Formula  Symmetry  Case  Theory  Remark  Result
monoclinic HfO2  P21/c  W on Hf's site next to a vacancy of O, charge -1, spin 3/2, on the O site with 3 Hf at a mean 2.08 Å, about C1 symmetry, nucleus: O with 3 Hf at 2.08 to 2.14 Å, 2.82 Å from the atom with the most spin  HSE06  -  smallest-magnitude principal value of the ¹⁷O hyperfine tensor -4.71 MHz; intermediate-magnitude principal value of the ¹⁷O hyperfine tensor -4.72 MHz; oxygen-17 hyperfine interaction tensor eigenvalue farthest from zero -7.72 MHz; core-polarization contribution to the ¹⁷O isotropic hyperfine coupling constant 0.54 MHz
short-circuited TiN(111)/wz-Al₀.₆₇Sc₀.₃₃N(0001)/TiN(111) heterostructure with each electrode terminated by its Ti plane  -  8 cation planes thick, ordered alloy with zigzag chains of the rarer cation, rock-salt TiN strained to fit the film, abrupt single-domain model, polarized from bottom to top, with one N vacancy in the layer of cation plane 4 from the bottom, one per 55 Å², neutral cell, planes counted from the interface that the polarization points away from  r2SCAN+rVV10  not checked against measurements; the electrode is strained by up to 5.6%  out-of-plane polar cation–anion displacement δz in cation plane 7 0.56 Å; out-of-plane polar cation–anion displacement δz in cation plane 8 0.60 Å
a shorted capacitor of polar (Pca21) Hf0.5Zr0.5O2 (001) between Mo(110) electrodes  -  8 cation planes thick, ordered alloy, bcc Mo strained to fit the film, abrupt single-domain model, polarization counted from cubic fluorite, with Mo in place of all the outermost cations and 1 O added for each outermost cation at its top interface, polarized toward the top interface, planes counted from the interface that the polarization points away from  r2SCAN+rVV10  not checked against measurements  out-of-plane polar cation–anion displacement δz in cation plane 2 0.30 Å; out-of-plane polar cation–anion displacement δz in cation plane 3 0.31 Å; out-of-plane polar cation–anion displacement δz in cation plane 4 0.32 Å; out-of-plane polar cation–anion displacement δz in cation plane 5 0.32 Å; out-of-plane polar cation–anion displacement δz in cation plane 6 0.33 Å; out-of-plane polar cation–anion displacement δz in cation plane 7 0.35 Å
amorphous indium zinc oxide with an atomic In:Zn ratio of 5:1  -  Zn atom (bonded to 4 O; 3.83 Å from the defect) at an O vacancy (charge 0; the missing O was bonded to 3 In; nearest metals In at 1.7 Å, In at 1.8 Å, In at 2.1 Å, In at 3.5 Å and In at 3.8 Å)  LAK on r2SCAN geometries  such values missed their lab check; a learned potential made the glass; it may ionize in a larger cell; the sign means little, as η is near 1  QCC C_Q for Zn-67 16.1 MHz